First-principles data

- tetragonal intermetallic ScTiAl6 [P4/mmm, tetragonal], neutral Sc antisite on the Al site (next to 8 Al and 4 Ti), 32-atom cell: TM N(E) within ~0.4 eV of EF 0.444 states/eV per atom
- orthorhombic intermetallic Ru3RhAl4 [Fmmm, orthorhombic]: r2SCAN (remark: doubtful) N(E) within ~0.4 eV of EF 0.543 states/eV per atom
- orthorhombic Ta3GeN [Cmcm, orthorhombic], As dopant on a Ge site, 1 in 6: TM N(E) within ~0.4 eV of EF 0.449 states/eV per atom
- Nb2AuC [P63/mmc], Ge substituting for C, 1 in 8: LDA N(E) within ~0.4 eV of EF 0.628 states/eV per atom
- tetragonal intermetallic LaRhGa3 [I4mm, tetragonal], neutral Ga antisite on the Rh site, 25-atom cell: HISS N(E) within ~0.4 eV of EF 0.377 states/eV per atom
- Ca2MgPt4Al3 [P-4m2]: rev-vdW-DF2 N(E) within ~0.4 eV of EF 0.422 states/eV per atom
- tetragonal lanthanum nickel silver phosphide (La2Ni4AgP3) [P-4m2, tetragonal]: HSEsol N(E) within ~0.4 eV of EF 0.346 states/eV per atom
- tetragonal intermetallic LaAu5Ga2Sn [P4/mmm, tetragonal], neutral Au vacancy (8-fold site), 36-atom cell: AM05 N(E) within ~0.4 eV of EF 0.397 states/eV per atom
- orthorhombic intermetallic NiPt [Pmc21, orthorhombic], Mn dopant on a Ni site (next to 6 Ni and 6 Pt), 1 in 12: r2SCAN N(E) within ~0.4 eV of EF 0.961 states/eV per atom, spin polarization P close to the Fermi level -45.62 %, total magnetization of the cell 17.59 μB, maximum site-projected spin moment 3.874 μB
- triclinic intermetallic Ir2Rh3 [P-1, triclinic]: BEEF-vdW N(E) within ~0.4 eV of EF 1.200 states/eV per atom
- cubic intermetallic RhZnSn [F-43m, cubic], Ni dopant on a Zn site, 1 in 8: HSE12s N(E) within ~0.4 eV of EF 0.415 states/eV per atom
- tetragonal titanium nickel boride (Ti2NiB2) [P4/mbm, tetragonal], Co dopant on a Ni site, 1 in 8: HSE06 N(E) within ~0.4 eV of EF 0.324 states/eV per atom
- cubic BaSrZrTaO6 [F-43m, cubic]: PBEsol N(E) within ~0.4 eV of EF 0.186 states/eV per atom, VRH shear modulus G 87.84 GPa, VRH Young's modulus 226.4 GPa, highest zone-center phonon frequency of the computed cell 791.9 cm-1, Poisson's ratio νH in the Hill approximation 0.289, polycrystalline longitudinal sound velocity 6.433 km/s
- δ-MoN [P63mc, hexagonal]: PBEsol N(E) within ~0.4 eV of EF 0.402 states/eV per atom
- tetragonal intermetallic YNb2Al4 [I4/mmm, tetragonal], neutral Nb antisite on the Al site, 28-atom cell: r2SCAN (remark: doubtful: the average over energy may be far from the value at the Fermi level itself, and can even change the other way) N(E) within ~0.4 eV of EF 0.577 states/eV per atom
- cubic intermetallic TaMo2 [Fd-3m, cubic]: PBEsol N(E) within ~0.4 eV of EF 0.970 states/eV per atom, VRH shear modulus G 56.78 GPa, VRH Young's modulus 158.4 GPa, elastic stiffness coefficient c11 305.2 GPa, elastic stiffness coefficient c12 222.6 GPa, elastic stiffness coefficient c44 70.27 GPa
- tetragonal intermetallic MnFe2Pt2Ni5 [P4mm, tetragonal], Ga dopant on a Ni site (site 5 of 5), 20% Ga: HSE06 (remark: doubtful: the cell isn't fully relaxed) N(E) within ~0.4 eV of EF 0.335 states/eV per atom, spin polarization P close to the Fermi level -29.35 %, total magnetization of the cell 13.93 μB, maximum site-projected spin moment 4.178 μB
- rhombohedral tungsten boride (WB2) [R-3m, rhombohedral], Ti dopant on a W site, 25% Ti: M06-SX N(E) within ~0.4 eV of EF 0.175 states/eV per atom
- hexagonal intermetallic Pt2Sn3 [P63/mmc, hexagonal], Sc dopant on a Sn site (10-fold site), 4.17% Sc: r2SCAN+D3(BJ)+SOC N(E) within ~0.4 eV of EF 0.303 states/eV per atom
- rhombohedral Hf4Co7Ge3Si3 [R3m, rhombohedral]: HSE06 N(E) within ~0.4 eV of EF 0.413 states/eV per atom
- InCu3O2 [Pccm]: PBEsol N(E) within ~0.4 eV of EF 0.196 states/eV per atom
- Ta2VSi2 [P4/mbm], Cr substituting for V, 1 in 6: PBEsol+SOC (remark: doubtful) N(E) within ~0.4 eV of EF 0.640 states/eV per atom, total magnetization of the cell 2.341 μB, maximum site-projected spin moment 1.791 μB
- CoNi4 [I4/m]: r2SCAN N(E) within ~0.4 eV of EF 1.109 states/eV per atom, spin polarization P close to the Fermi level -72.28 %, VRH shear modulus G 100.5 GPa, VRH Young's modulus 261.5 GPa, elastic stiffness coefficient c11 337.2 GPa, elastic stiffness coefficient c12 153.9 GPa
- rhombohedral intermetallic Mg2RuGa3 [R-3m, rhombohedral]: LDA N(E) within ~0.4 eV of EF 0.403 states/eV per atom
- CoNi7Si2Ge2 [Pm]: r2SCAN N(E) within ~0.4 eV of EF 0.437 states/eV per atom
- TiSn3S2Se6, Te dopant on a S site (next to 2 Sn and 1 Ti) in a sheet, 12.5% Te: PBEsol N(E) within ~0.4 eV of EF 0.215 states/eV per atom
- Nb3TiC2Ge2 [P3m1]: r2SCAN N(E) within ~0.4 eV of EF 0.446 states/eV per atom
- La3CePt16In4 [P-43m]: PBEsol N(E) within ~0.4 eV of EF 0.722 states/eV per atom, excess enthalpy over a mechanical mixture of F-43m CePt4In and F-43m LaPt4In 1.323 meV/atom
- full-Heusler TiCo2Ga, Nb dopant on a Ti site, 1 in 8: r2SCAN N(E) within ~0.4 eV of EF 0.397 states/eV per atom, spin polarization P close to the Fermi level 61.27 %, total magnetization of the cell 9.096 μB, maximum site-projected spin moment 0.863 μB
- Au6AgIn2Sb [Cm], Sn substituting for In (10-fold site), 1 in 6: PBEsol N(E) within ~0.4 eV of EF 0.299 states/eV per atom
- trigonal intermetallic ZrNi8Zn3 [P3m1, trigonal], neutral Ni vacancy (site 1 of 4), 36-atom cell: PBEsol N(E) within ~0.4 eV of EF 0.993 states/eV per atom
- CrCo2Ga Heusler alloy, Ge dopant on a Ga site, 1 in 8: PBEsol N(E) within ~0.4 eV of EF 0.932 states/eV per atom, spin polarization P close to the Fermi level 83.10 %, total magnetization of the cell 25.06 μB, maximum site-projected spin moment 1.596 μB